First-principles data

the gas-phase ion-pair formation e⁻ + TiEt → Ti⁺ + C2H5⁻ + e⁻ was studied in CCSD(T)//ωB97X-D3(BJ) (remark: not checked against measurements), where its Eth (thermochemical, 0 K) equals 9.07 eV.
the dipolar dissociation (DD) channel e⁻ + ScBr2(NH2) → Br⁻ + [ScBr(NH2)]⁺ + e⁻ (gas phase) was studied in B2GP-PLYP-D3(BJ)//ωB97X-D3(BJ) (remark: not checked against measurements), where its Eth (thermochemical, 0 K) equals 7.90 eV.
the dipolar dissociation (DD) channel e⁻ + PtF6 → F⁻ + [PtF5]⁺ + e⁻ (gas phase) was studied in PBE0-D3(BJ)//ωB97X-D3(BJ) (remark: not checked against measurements), where its Eth (thermochemical, 0 K) equals 11.85 eV.
Within CCSD(T)//ωB97X-D3(BJ), the gas-phase dissociative ionization e⁻ + YI2(OH) → YI2 + OH⁺ + 2 e⁻ (remark: not checked against measurements) is found to have an Eth (thermochemical, 0 K) of 18.62 eV.
the gas-phase electron-impact dissociative ionization e + SiF(NH2)3 → SiF(NH2)2⁺ + NH2 + 2e was studied in r2SCAN-D4//ωB97X-D3(BJ) (remark: not checked against measurements), where its Eth (thermochemical, 0 K) equals 11.03 eV.
the gas-phase dissociative electron attachment e⁻ + HfCpBr → HfCp⁻ + Br was studied in CCSD(T)//ωB97X-D3(BJ) (remark: not checked against measurements; a ground state's spin is unsure; spin-contaminated), where its Eth (thermochemical, 0 K) equals 4.26 eV.
the gas-phase dissociative ionization e⁻ + SnH → Sn⁺ + H + 2 e⁻ was studied in r2SCAN-D4//ωB97X-D3(BJ) (remark: not checked against measurements), where its Eth (thermochemical, 0 K) equals 9.78 eV.
Within PBE0-D3(BJ)//ωB97X-D3(BJ), the gas-phase dissociative ionization e⁻ + GaCl(NEtMe) → Ga(NEtMe) + Cl⁺ + 2 e⁻ (remark: not checked against measurements) is found to have an Eth (thermochemical, 0 K) of 15.52 eV.
the gas-phase dissociative ionization e⁻ + Ni(CO)2 → Ni(CO) + CO⁺ + 2 e⁻ was studied in ωB97M-V//ωB97X-D3(BJ) (remark: not checked against measurements), where its Eth (thermochemical, 0 K) equals 15.91 eV.
the gas-phase dissociative ionization e⁻ + B(iPr)Cl2 → BCl2⁺ + iPr + 2 e⁻ was studied in CCSD(T)//ωB97X-D3(BJ) (remark: not checked against measurements), where its Eth (thermochemical, 0 K) equals 11.59 eV.
Within B2GP-PLYP-D3(BJ)//ωB97X-D3(BJ), the dissociative attachment process e + MoH2Cl2 → Cl⁻ + MoH2Cl in the gas phase (remark: not checked against measurements) is found to have an Eth (thermochemical, 0 K) of 0.52 eV.
the gas-phase dissociative electron attachment e⁻ + MeNHNH2 → CH3NHNH⁻ + H (parent molecule: methylhydrazine) was studied in B2GP-PLYP-D3(BJ)//ωB97X-D3(BJ) (remark: not checked against measurements), where its Eth (thermochemical, 0 K) equals 3.49 eV.
the gas-phase dissociative ionization e⁻ + CuF(OH) → Cu(OH)⁺ + F + 2 e⁻ was studied in B2GP-PLYP-D3(BJ)//ωB97X-D3(BJ) (remark: not checked against measurements), where its Eth (thermochemical, 0 K) equals 12.65 eV.
Within CCSD(T)//ωB97X-D3(BJ), the gas-phase dissociative electron attachment e⁻ + AlH(NMe2)2 → AlH(NMe2) + NMe2⁻ (remark: not checked against measurements) is found to have an Eth (thermochemical, 0 K) of 3.45 eV.
the dissociative (e,2e) reaction of gas-phase YF yielding Y⁺ and atomic F was studied in ωB97M-V//ωB97X-D3(BJ) (remark: not checked against measurements; a ground state's spin is unsure; spin-contaminated), where its Eth (thermochemical, 0 K) equals 13.03 eV.
Within r2SCAN-D4//ωB97X-D3(BJ), the gas-phase dissociative ionization e⁻ + Al(allyl)2 → Al(allyl) + allyl⁺ + 2 e⁻ (remark: not checked against measurements) is found to have an Eth (thermochemical, 0 K) of 9.57 eV.
Within B2GP-PLYP-D3(BJ)//ωB97X-D3(BJ), the gas-phase dissociative ionization e⁻ + W(C6H6) → W⁺ + C6H6 + 2 e⁻ (remark: not checked against measurements; a ground state's spin is unsure) is found to have an Eth (thermochemical, 0 K) of 10.01 eV.
the gas-phase dissociative electron attachment e⁻ + Ta(NtBu)(NMe2) → Ta(NtBu)⁻ + NMe2 was studied in r2SCAN-D4//ωB97X-D3(BJ) (remark: not checked against measurements), where its Eth (thermochemical, 0 K) equals 3.12 eV.
the reaction SiFBr3(g) + e⁻ → SiBr3⁺(g) + F(g) + 2e⁻ was studied in CCSD(T)//ωB97X-D3(BJ) (remark: not checked against measurements), where its Eth (thermochemical, 0 K) equals 14.03 eV.
Within B2GP-PLYP-D3(BJ)//ωB97X-D3(BJ), the gas-phase ion-pair formation e⁻ + SiBr3 → SiBr2⁺ + Br⁻ + e⁻ (remark: not checked against measurements) is found to have an Eth (thermochemical, 0 K) of 8.11 eV.
the gas-phase dissociative ionization e⁻ + TaCl4(dmp) → TaCl4⁺ + dmp + 2 e⁻ (dmp: 3-dimethylaminopropyl) was studied in B2GP-PLYP-D3(BJ)//ωB97X-D3(BJ) (remark: not checked against measurements), where its Eth (thermochemical, 0 K) equals 10.48 eV.
Within r2SCAN-D4//ωB97X-D3(BJ), the gas-phase dissociative ionization e⁻ + Ru(OMe)2 → Ru(OMe) + OCH3⁺ (rearranged) + 2 e⁻ (remark: not checked against measurements) is found to have an Eth (thermochemical, 0 K) of 10.92 eV.
Within ωB97M-V//ωB97X-D3(BJ), the dipolar dissociation (DD) channel e⁻ + HfClBr → Br⁻ + [HfCl]⁺ + e⁻ (gas phase) (remark: not checked against measurements; spin-contaminated) is found to have an Eth (thermochemical, 0 K) of 8.24 eV.
the reaction TaOCl3(g) + e⁻ → TaCl3⁻(g) + O(g) was studied in CCSD(T)//ωB97X-D3(BJ) (remark: not checked against measurements; a large triples correction; a ground state's spin is unsure), where its Eth (thermochemical, 0 K) equals 6.87 eV.
the electron-induced cleavage of a free Sb(CF3)2 molecule into neutral Sb(CF3), the CF3⁺ fragment ion and 2 outgoing electrons was studied in B2GP-PLYP-D3(BJ)//ωB97X-D3(BJ) (remark: not checked against measurements), where its Eth (thermochemical, 0 K) equals 11.16 eV.
Within PBE0-D3(BJ)//ωB97X-D3(BJ), the gas-phase ion-pair formation e⁻ + HfF2(NMe2)2 → HfF(NMe2)2⁺ + F⁻ + e⁻ (remark: not checked against measurements) is found to have an Eth (thermochemical, 0 K) of 9.54 eV.
the dissociative attachment process e + ZrI4 → I⁻ + ZrI3 in the gas phase was studied in ωB97M-V//ωB97X-D3(BJ) (remark: not checked against measurements), where its Eth (thermochemical, 0 K) equals 0.28 eV.
Within ωB97M-V//ωB97X-D3(BJ), the gas-phase dissociative ionization e⁻ + MoCl5(OMe2) → MoCl4(OMe2) + Cl⁺ + 2 e⁻ (remark: not checked against measurements) is found to have an Eth (thermochemical, 0 K) of 14.57 eV.
the gas-phase electron-impact dissociative ionization e + MoF5(NH2) → MoF5⁺ + NH2 + 2e was studied in CCSD(T)//ωB97X-D3(BJ) (remark: not checked against measurements; some of this molecule's thresholds have a large triples correction), where its Eth (thermochemical, 0 K) equals 12.38 eV.
Within ωB97M-V//ωB97X-D3(BJ), the gas-phase ion-pair formation e⁻ + GeH2(CF3) → GeH2⁺ (as loosely held pieces) + CF3⁻ + e⁻ (remark: not checked against measurements) is found to have an Eth (thermochemical, 0 K) of 8.98 eV.
the gas-phase dissociative electron attachment e⁻ + HfCpF3 → HfCpF2⁻ + F was studied in ωB97M-V//ωB97X-D3(BJ) (remark: not checked against measurements), where its Eth (thermochemical, 0 K) equals 6.29 eV.
Within CCSD(T)//ωB97X-D3(BJ), dissociative ionization of gaseous GaHBr2 into GaHBr + Br⁺ + 2 e⁻ by electron impact (remark: not checked against measurements) is found to have an Eth (thermochemical, 0 K) of 15.41 eV.